Simulation summary

Sc$_{3}$GaO$_{6}$ [R$\bar{3}$, no. 148], H in an interstitial position ($\mathrm{H_{i}}$); DD-RSH-CAM; E(+/−) - E$_{VBM}$: 5.15 eV; E$_{CBM}$ - E(+/−): 2.67 eV
BaMo$_{3}$O$_{10}$ (barium trimolybdate) [P2$_{1}$/c, no. 14], vacant O site ($\mathrm{Va_{O}}$), Wyckoff 4e, fractional coordinates (0.11, 0.61, 0.66), defect formation energy minimized over allowed chemical potentials; r²SCAN with HSE06 band edges (remark: further charges may be stable); formation energy ΔE$_{f}$ with the Fermi level at the center of the bandgap: -0.26 eV
PtSeO$_{3}$ [P2$_{1}$/m, no. 11]; HSE06; theoretical band gap energy E$_{g}$ of the free-standing monolayer: 3.00 eV
rutile ZnF2 [P42/mnm], interstitial Cu, in the growth that favours it most; r²SCAN with HSE06 band edges; E$_{f}$(q = +3, E$_{F}$ = E$_{VBM}$): -4.93 eV; E$_{f}$(q = +2, E$_{F}$ = E$_{VBM}$): -4.42 eV; E$_{f}$(q = +1, E$_{F}$ = E$_{VBM}$): -1.45 eV; E$_{f}$(q = -1, E$_{F}$ = E$_{VBM}$): 9.73 eV
WMo$_{3}$Se$_{4}$S$_{4}$ (0001) [P3m1, no. 156], S-terminated, with Mo, S and S beneath, from the bulk band edges; r²SCAN+rVV10; VBM depth below vacuum: 5.32 eV
HfZr$_{3}$N$_{4}$ (10$\bar{1}$1) [R$\bar{3}$m, no. 166], terminated by half a plane of N, with Zr, N and Hf beneath; r2SCAN; vacuum work function: 3.99 eV
GaAs (gallium(III) arsenide), B–vacancy defect pair ($\mathrm{B_{Ga}}$–$\mathrm{Va_{As}}$); HSE06 (remark: B_Ga–v_As can rearrange into a lower defect; v_As can rearrange into a lower defect); pairing energy for $\mathrm{B_{Ga}}^{0}$ + $\mathrm{Va_{As}}^{3+}$ → ($\mathrm{B_{Ga}}$-$\mathrm{Va_{As}}$)$^{3+}$ (positive means attraction): 0.17 eV; pairing energy for $\mathrm{B_{Ga}}^{0}$ + $\mathrm{Va_{As}}^{+}$ → ($\mathrm{B_{Ga}}$-$\mathrm{Va_{As}}$)$^{+}$ (positive means attraction): 0.08 eV
CaMgP$_{2}$O$_{7}$ (calcium magnesium diphosphate) [P$\bar{1}$, no. 2], native O interstitial ($\mathrm{O_{i}}$); r²SCAN with HSE06 band edges; E(−/2−) - E$_{VBM}$: 3.04 eV; E$_{CBM}$ - E(−/2−): 4.17 eV
Fe$_{3}$Ge$_{4}$ (20$\bar{1}$) [C2/m, no. 12], Ge-terminated, with Ge and Fe beneath; r2SCAN; isotropic surface stress f (tensile positive): 2.0 N/m
3R-AgScO$_{2}$ (01$\bar{1}$5), terminated by half a plane of Ag, with O beneath; r2SCAN; surface energy per unit area: 1.13 J/m²
BaZnSnS$_{4}$ [Fdd2, no. 43], vacant Ba site ($\mathrm{Va_{Ba}}$), Wyckoff 8a (0, 0, 0.5), at the chemical potential limit that most favors the defect; r²SCAN+rVV10 with HSE06 band edges (remark: further charges may be stable); E$_{f}$(q = +4, E$_{F}$ = E$_{VBM}$): 1.28 eV; E$_{f}$(q = 0, E$_{F}$ = E$_{VBM}$): 2.90 eV; E$_{f}$(q = -2, E$_{F}$ = E$_{VBM}$): 5.18 eV
Pd(NO3)2 [P21/c], O vacancy, site 4e at 0.33 0.19 0.96; r²SCAN+rVV10 with HSE06 band edges; no. of unpaired electrons for defect charge 0: 0.00; no. of unpaired electrons for defect charge -1: 1